{"formula": "gaseous TiCl3(NSi2H6)", "case": "name: trichloro(disilylamido)titanium", "xc": "binary-encounter-Bethe (BEB) theory on Hartree-Fock orbitals with an ωB97M-V threshold", "remark": "not checked against measurements; Hartree-Fock's electronic state may differ from DFT's", "total ionisation cross section σ_ion for 100 eV electrons [Å²]": 20.1, "total ionisation cross section σ_ion for 200 eV electrons [Å²]": 15.7, "total ionisation cross section σ_ion for 500 eV electrons [Å²]": 9.11, "total ionisation cross section σ_ion for 1000 eV electrons [Å²]": 5.48}
{"formula": "baddeleyite-type hafnium oxide", "case": "O vacancy adjacent to In at the Hf position, charge +1, on the O site with 3 Hf at 2.04 to 2.14 Å, atom: O with 2 Hf at 2.00 to 2.11 Å and 1 In at 2.15 Å, 2.2 Å from the defect", "xc": "r²SCAN", "ground-state q_Bader(O) [e]": -1.28, "Δq_Bader(O) relative to the pristine bulk [e]": 0.01}
{"formula": "Ce-alloyed polar Pca2₁ HfO2 with Ce on 6.25% of cation sites", "case": "film orientation (001), biaxial strain +2%, one Hf30Ce2O64 SQS, switching path: uniform, polar ↔ spacer layer swap", "xc": "r²SCAN", "remark": "not checked against measurements", "energy barrier for polarization reversal [meV per formula unit]": 11.4, "energy difference between the reversed and initial states at fixed dopant positions [meV per formula unit]": 0.0, "ferroelectric polarization Ps along c, half of the total reversal 2P_s [μC cm⁻²]": 41.3}
{"formula": "amorphous InGaZnO4", "case": "In atom (bonded to 4 O and 1 H; to 5 O without the defect; 1.91 Å from the defect) at an O vacancy holding one H (charge +1; as H on metal; the missing O was bonded to 1 In, 2 Ga and 1 Zn; nearest metals Zn at 2.0 Å, Ga at 2.2 Å, In at 2.3 Å, Zn at 3.3 Å and Ga at 3.4 Å)", "xc": "r²SCAN", "remark": "not checked against measurements; a learned potential made the glass; includes a lasting rearrangement of the glass; without the cell's charged background, about 0.2 eV higher per unit of positive charge; with the core hole its sign may differ", "In 1s binding energy shift without final-state effects, relative to the In average in the defect-free film [eV]": 0.04, "In 1s BE shift (initial state only, same atom, defective minus pristine) [eV]": 0.03}